Calculated properties

1. aminated monoclinic HfO2(001), with 3.8 bridging NH2 and 3.8 bridging OH per nm², reaction O-H* + MoOCl4 → O-MoOCl3* + HCl, 1.06 nm² cell, gas at 10 Pa: transition-state theory on HSE06-D3(BJ)//r2SCAN+rVV10 (remark: r2SCAN+rVV10 missed its lab check on sticking probabilities; a higher saddle may lie on the way; an unconfirmed saddle; from a constrained structure, not a true saddle; the slab has a lower form; with estimated vibrations) log10 of the net rate per site in s⁻¹, ignoring competing reactions (150 °C) 4.1, log10 of the net rate per site in s⁻¹, ignoring competing reactions (250 °C) 4.2, log10 of the net rate per site in s⁻¹, ignoring competing reactions (350 °C) 4.1, log10 of the net rate per site in s⁻¹, ignoring competing reactions (450 °C) 4.1
2. bare cubic TaN(100), distorted, reaction Ru(EtCp)2 → Ru(EtCp)* + EtCp* (Ru(EtCp)2 = bis(ethylcyclopentadienyl)ruthenium), 1.54 nm² cell: r2SCAN+rVV10 (remark: not checked against measurements; a structure isn't fully relaxed; the ideal slab's distortion is peculiar to this cell) reaction energy (from the separated reactants to the adsorbed products, with the surface annealed) -2.62 eV
3. clean (0001) surface of ruthenium, reaction [C4H6O2]H* + RuO4 → [C4H6O2]ORuO2(OH)* at a full inhibitor layer of butanoic acid (bound by nPrCOOH → C4H7O2* + ½ H2; 6.3 per nm²), less one molecule per cell,, supercell area of 1.57 nm²: r2SCAN+rVV10 (remark: not checked against measurements; an unconfirmed saddle; the adsorbed precursor is ionized, so this holds only at about one per cell) activation barrier (from the adsorbed state) 1.58 eV
4. bare TiN(100), reaction Co(CO)3(NO) → Co(CO)3* + NO* at a full inhibitor layer of butanethiol (bound by BuSH → C4H9S* + ½ H2; 5.6 per nm²), 1.78 nm² cell: rev-vdW-DF2//r2SCAN+rVV10 (remark: not checked against measurements; other bonds change too; the inhibitors move aside, over an unknown barrier; the reference layer relaxed to a lower form; the top is only an upper limit; the top may be a constrained point on the way into the layer) transition-state energy (relative to the separated reactants) 2.64 eV, shift of the transition-state energy by the inhibitor (inhibited less uninhibited surface, each at its best site) 3.38 eV
5. clean (110) surface of molybdenum, reaction [C3H4F3S]* + MoO2Cl2 → Cl* + [C3H4F3S]MoO2Cl* at a full inhibitor layer of CF3C2H4SH (bound by CF3C2H4SH → C3H4SF3* + ½ H2; 5.9 per nm²), less one molecule per cell,, supercell area of 1.54 nm²: r2SCAN+rVV10 (remark: not checked against measurements; the reference layer relaxed to a lower form) reaction energy (from the separated reactants to the adsorbed products) -2.92 eV
6. clean (111) surface of platinum, inhibitor layer of butylphosphonic acid (bound by BuPO3H2 → PC4H10O3* + ½ H2), supercell area of 1.67 nm²: r2SCAN+rVV10 (remark: this method missed its lab check on layers' densities and losses; this form may be reached only by further steps) reaction energy per added molecule (from 0 to 0.6 per nm²) -1.19 eV
7. bare Cu(111), reaction Ru(tmm)(CO)3 → Ru(tmm)(CO)2* + CO* (Ru(tmm)(CO)3 = tricarbonyl(trimethylenemethane)ruthenium) at a full inhibitor layer of isopropanol (bound by iPrOH → C3H7O* + ½ H2; 3.4 per nm²), 1.48 nm² cell, gas at 10 Pa: transition-state theory on optB88-vdW//r2SCAN+rVV10 (remark: not checked against measurements; from a constrained structure, not a true saddle; the inhibitors move aside, over an unknown barrier; the top may be a constrained point on the way into the layer; with estimated vibrations) log10 of the rate constant of the reaction from the adsorbed state in s⁻¹ (250 °C) -3.5, log10 of the reverse rate constant in s⁻¹ (250 °C) 8.8, log10 of the forward rate per site in s⁻¹, ignoring the reverse reaction (250 °C) -11.5
8. amorphous MoO3 with 4.1 OH per nm² (a model of molybdenum's native oxide), carrying the product of O-H* + Ru(tmm)(CO)3 → O-Ru(CO)3(tmm·H)*, H2 adsorbed, 1.46 nm² cell: r2SCAN+rVV10 (remark: one patch of a glass that a learned potential made) change in the cell's dipole moment on adsorption (positive if its positive end points outward) 0.03 e Å, zero-point correction to the adsorption energy 0.05 eV, harmonic entropy of adsorption (250 °C, 1 bar) -67 J/(mol K)
9. amorphous Al2O3 surface with an OH density of 7.2 nm⁻², reaction [C5H7O2]* + Mo(NMe2)4 → NMe2* + [C5H7O2]Mo(NMe2)3* (Mo(NMe2)4 = tetrakis(dimethylamido)molybdenum) at a full inhibitor layer of acetylacetone (enol) (bound by Hacac + OH* → C5H7O2* + H2O; 3.6 per nm²), at a gas pressure of 10 Pa, in a 1.11 nm² simulation cell: transition-state theory on optB88-vdW//r2SCAN+rVV10 (remark: not checked against measurements; from a constrained structure, not a true saddle; one patch of a glass that a learned potential made; the slab has a lower form; the top may be a constrained point on the way into the layer; with estimated vibrations) log10 of the rate constant of the reaction from the adsorbed state in s⁻¹ (250 °C) -15.4
10. clean (110) surface of tungsten, reaction [C8H17S]* + MoCl5 → Cl* + [C8H17S]MoCl4 at a full inhibitor layer of 1-octanethiol (bound by OctSH → C8H17S* + ½ H2; 6.1 per nm²), supercell area of 1.48 nm²: r2SCAN+rVV10 Bader charge of the reacting W atom at the transition state 0.21 e, Bader charge of the reacting S atom at the transition state -0.58 e, Bader charge of the reacting Mo atom at the transition state 1.15 e, Bader charge of the reacting Cl atom at the transition state -0.61 e
11. Si0.5Ge0.5(100), with OH on each dimer's Si and H on its Ge, on alternate sides of the row, reaction O-H* + MoF6 → O-MoF5* + HF, 1.22 nm² cell, gas at 10 Pa: transition-state theory on r2SCAN+rVV10 (remark: this method missed its lab check on sticking probabilities; an electron probably moves on adsorption; one random arrangement of the alloy) Arrhenius activation energy of the reaction from the adsorbed state (250 °C) 0.48 eV, log10 of the prefactor of the reaction from the adsorbed state in s⁻¹ (250 °C) 11.1, log10 of the rate constant of the reaction from the adsorbed state in s⁻¹ (250 °C) 6.5
12. amorphous SiO2 with 4.1 OH per nm², reaction [C6H5O3P]H* + Ru(EtCp)2 → [C6H5O3P]Ru(EtCp)* + EtCpH (Ru(EtCp)2 = bis(ethylcyclopentadienyl)ruthenium) at a full inhibitor layer of phenylphosphonic acid (bound by PhPO3H2 + OH* → PC6H6O3* + H2O; 3.4 per nm²), less one molecule per cell,, 1.45 nm² cell, gas at 10 Pa: transition-state theory on optB88-vdW//r2SCAN+rVV10 (remark: not checked against measurements; an unconfirmed saddle; one patch of a glass that a learned potential made; the slab has a lower form; with estimated vibrations) log10 of the rate constant of the reaction from the adsorbed state in s⁻¹ (250 °C) -11.0
13. Si(100)-(2×1), with one H on each dimer atom, carrying the product of Si-H* + MoO2Cl2 → Si-MoO2Cl* + HCl (with one of its O inserted into a bond of the surface), H2 adsorbed, supercell area of 1.18 nm²: r2SCAN+rVV10 (remark: the precursor's own reaction is doubtful) shortest distance from the molecule's H to the surface's Mo 1.82 Å, elongation of the molecule's most stretched H-H bond on adsorption 19 %
14. wz-CoO(0001) with 5.7 bridging OH nm⁻², as a model of the native oxide on cobalt, bis(ethylcyclopentadienyl)ruthenium adsorbed on a full inhibitor layer of 3-hexyne (bound by hexyne + H* → C6H11*; 2.8 per nm²), supercell area of 1.40 nm²: r2SCAN+rVV10 shortest distance from the molecule's H to an inhibitor's H 2.21 Å, height of the precursor's Ru above the undisturbed layer's top heavy atom 2.3 Å, net Bader charge of the adsorbed molecule 0.01 e
15. rutile SnO2(110) with 4.7 nm⁻² terminal OH and 4.7 nm⁻² bridging OH, reaction O-[C3H9Si]* + MoO2Cl2 → O-MoOCl2(O[C3H9Si])* at a full inhibitor layer of (dimethylamino)trimethylsilane (bound by SiMe3(NMe2) + H* → SiC3H9* + C2H7N; 2.3 per nm²), less one molecule per cell,, at a gas pressure of 10 Pa, in a 1.29 nm² simulation cell: transition-state theory on HSE06-D3(BJ)//r2SCAN+rVV10 (remark: not checked against measurements; a structure isn't fully relaxed; from a constrained structure, not a true saddle; sensitive to the slab's thickness; with estimated vibrations) log10 of the rate constant of the reaction from the adsorbed state in s⁻¹ (400 °C) -3.2
16. disordered RuO2 layer on Ru(0001), with 3.8 OH per nm² (a model of ruthenium's native oxide), carrying the product of MoCl5 → MoCl4* + Cl*, H2 adsorbed, supercell area of 1.57 nm²: transition-state theory on r2SCAN+rVV10 (remark: not checked against measurements; a structure isn't fully relaxed; one patch of a glass that a learned potential made; the precursor's own reaction is doubtful) log10 of the prefactor of molecular desorption in s⁻¹ (250 °C) 12.5, log10 of the rate constant of molecular desorption in s⁻¹ (150 °C) 12.9, log10 of the rate constant of molecular desorption in s⁻¹ (250 °C) 12.9, log10 of the rate constant of molecular desorption in s⁻¹ (350 °C) 12.8, log10 of the rate constant of molecular desorption in s⁻¹ (450 °C) 12.7
17. amorphous TiO2 with 4.1 OH per nm², carrying the product of O-H* + MoO2(acac)2 → O-MoO2(acac)* + Hacac, reaction MoO2(acac)* + H2 → (MoO2(acac)·H2)* (with its H-H bond parted), 1.46 nm² cell: rev-vdW-DF2//r2SCAN+rVV10 (remark: not checked against measurements; one patch of a glass that a learned potential made; the precursor's own reaction is doubtful) activation barrier (from the adsorbed state) 1.98 eV, transition-state energy (relative to the separated reactants) 1.89 eV
18. a-WO3 surface (4.1 OH nm⁻²) representing the native oxide of tungsten, reaction O-H* + MoO2Cl2 → O-MoO2Cl* + HCl at a full inhibitor layer of 3-hexyne (bound by hexyne + H* → C6H11*; 2.7 per nm²), less one molecule per cell,, at a gas pressure of 10 Pa, in a 1.46 nm² simulation cell: transition-state theory on optB88-vdW//r2SCAN+rVV10 (remark: not checked against measurements; one patch of a glass that a learned potential made; the top may be a constrained point on the way into the layer; with estimated vibrations) Arrhenius activation energy of the reaction from the adsorbed state (400 °C) 0.40 eV, log10 of the rate constant of the reaction from the adsorbed state in s⁻¹ (400 °C) 9.0, log10 of the reverse rate constant in s⁻¹ (400 °C) 12.3, log10 of the reaction probability per collision (400 °C) -3.2
19. a-Si3N4 with 4.3 NH2/nm² and 4.3 NH/nm², reaction Mo(CO)6 → Mo(CO)5* + CO at a full inhibitor layer of octylphosphonic acid (bound by OctPO3H2 + NH2* → PC8H18O3* + NH3; 4.3 per nm²), less one molecule per cell,, at a gas pressure of 10 Pa, in a 1.16 nm² simulation cell: transition-state theory on r2SCAN+rVV10 (remark: not checked against measurements; a structure isn't fully relaxed; from a constrained structure, not a true saddle; its edge-sharing tetrahedra may be unusually reactive; one patch of a glass that a learned potential made; the reference layer relaxed to a lower form; the slab has a lower form; with estimated vibrations) log10 of the prefactor of the reaction from the adsorbed state in s⁻¹ (250 °C) 12.2, log10 of the rate constant of the reaction from the adsorbed state in s⁻¹ (250 °C) -42.7